DFT results

| Crystal | Case | Functional | Remark | Result |
|---|---|---|---|---|
| surface reaction Mo(NH₂)I(ads) → MoI(ads) + NH₂(ads) on Mo/N-terminated β-Mo₂N(001) | - | harmonic transition-state theory on rev-vdW-DF2 | this method missed its lab check on barriers | log10 of the reverse rate constant in s⁻¹ at 300 °C, per site at unit coverages 9.4 |
| polar orthorhombic HfO₂ (space group 29) with cation-site Sm at 18.8% and compensating O vacancies on 4.69% of the O sublattice | 0 GPa, Hf₂₆Sm₆O₆₁ quasirandom supercell, single configuration, single domain, 1-axis on the long axis, 3-axis on the polarization vector as defined from cubic fluorite | r2SCAN | not checked against measurements; the polar phase is strongly distorted | piezoelectric charge constant d33 -1.1 pm/V; piezoelectric charge constant d31 -1.1 pm/V; piezoelectric charge constant d32 -0.7 pm/V; piezoelectric charge constant d15 2.4 pm/V; piezoelectric charge constant d24 7.7 pm/V; d33,f (clamped film, along c) -1.47 pm/V |